Calculated properties

Within DFT (r2SCAN), Y₃Fe₈Ni (space group R-3m, No. 166) is found to have a shear modulus of 56.3 GPa, a Young's modulus of 144 GPa, a Poisson ratio of 0.28, a density of 6.85 g/cm³, a hydrostatic bulk modulus of 109 GPa and a universal anisotropy index of 0.08.
Within DFT (r2SCAN), YZn₄Ga₂ (space group Cmmm, No. 65) is found to have a shear modulus of 46.0 GPa, a Young's modulus of 117 GPa, a Poisson ratio of 0.27, a density of 6.88 g/cm³, a hydrostatic bulk modulus of 86.1 GPa and a universal anisotropy index of 0.08.
Within DFT (r2SCAN), BaIn₁₁Ga (space group C2/m, No. 12) is found to have a shear modulus of 7.5 GPa, a Young's modulus of 21.2 GPa, a Poisson ratio of 0.41, a density of 6.82 g/cm³, a hydrostatic bulk modulus of 37.3 GPa and a universal anisotropy index of 0.68.
Within DFT (r2SCAN), rock salt indium phosphide (space group Fm-3m, No. 225) is found to have a shear modulus of 42.2 GPa, a Young's modulus of 109 GPa, a Poisson ratio of 0.29, a density of 5.84 g/cm³, a hydrostatic bulk modulus of 85.1 GPa and a universal anisotropy index of 0.38. In the lab, it shows a bulk modulus of 130 GPa (NaCl, high-pressure phase, extrapolated to zero pressure, ADXD). In the lab, InP (F-43m) shows a shear modulus of 33 GPa, a Young's modulus of 95 GPa (polycrystal), a Poisson's ratio of 0.36 and a density of 4.79 g/cm³ (300 K).
Within DFT (r2SCAN), YAgSeS (space group R-3m, No. 166) is found to have a shear modulus of 18.4 GPa, a Young's modulus of 50.7 GPa, a Poisson ratio of 0.37, a density of 5.47 g/cm³, a hydrostatic bulk modulus of 67.3 GPa and a universal anisotropy index of 1.0.
SrPb(OH)₂Br₂ (space group Cm, No. 8) was studied in DFT (r2SCAN), where its shear modulus equals 13.1 GPa, its Young's modulus equals 34.2 GPa, its Poisson ratio equals 0.31, its density equals 5.19 g/cm³, its hydrostatic bulk modulus equals 28.0 GPa and its universal anisotropy index equals 0.41.
Ba₂P₂Se₆ (barium hexaselenohypodiphosphate) (space group P2₁/c, No. 14) was studied in r2SCAN+rVV10, where its shear modulus equals 13.0 GPa, its Young's modulus equals 33.8 GPa, its Poisson ratio equals 0.30, its density equals 4.70 g/cm³, its hydrostatic bulk modulus equals 27.4 GPa and its universal anisotropy index equals 1.6.
Within DFT (r2SCAN), LiCaSi₂ (space group Pnma, No. 62) is found to have a shear modulus of 38.5 GPa, a Young's modulus of 92.2 GPa, a Poisson ratio of 0.20, a density of 2.13 g/cm³, a hydrostatic bulk modulus of 48.4 GPa and a universal anisotropy index of 0.57.